DFT results

NiCu [Cmmm] (at 3 GPa) was studied in WC, where its mean Fermi velocity ⟨vF⟩ equals 3.275 10⁵ m/s.